First-principles data

## CaLaCrTiO6 (Pc)
DFT-r2SCAN results
crystal density: 5.42 g/cm3
decomposition energy (negative if stable): 1 meV per atom
cohesive energy: 6.44 eV/atom

## perovskite F3MnRb (Pm-3m, cubic)
r2SCAN+U results
crystal density: 4.29 g/cm3
decomposition energy (negative if stable): -26 meV per atom
experiment: density 4.356 g/cm³ (single crystal)

## RhSn3 (Cmce)
DFT-r2SCAN results
crystal density: 8.71 g/cm3
decomposition energy (negative if stable): 37 meV per atom
cohesive energy: 4.07 eV/atom
density of states at the Fermi level: 0.29 per eV per atom

## As2LuNi4 (P42/mnm, tetragonal)
DFT-r2SCAN results
crystal density: 9.81 g/cm3
decomposition energy (negative if stable): -6 meV per atom
cohesive energy: 4.72 eV/atom
density of states at the Fermi level: 0.64 per eV per atom

## MgZnS2 (P-4m2)
r2SCAN+rVV10 results
crystal density: 3.06 g/cm3
decomposition energy (negative if stable): 46 meV per atom
cohesive energy: 3.70 eV/atom

## LaSi3Th (Cmcm, orthorhombic)
DFT-r2SCAN results
crystal density: 6.68 g/cm3
decomposition energy (negative if stable): 18 meV per atom
cohesive energy: 5.48 eV/atom
density of states at the Fermi level: 0.54 per eV per atom

## MnCo4Sn6 (Cm)
DFT-r2SCAN results
crystal density: 8.31 g/cm3
decomposition energy (negative if stable): 124 meV per atom
cohesive energy: 3.71 eV/atom
density of states at the Fermi level: 0.43 per eV per atom

## CuS4Zr2 (Fd-3m, cubic)
r2SCAN+rVV10 results
crystal density: 4.46 g/cm3
decomposition energy (negative if stable): -5 meV per atom
cohesive energy: 5.61 eV/atom
density of states at the Fermi level: 0.38 per eV per atom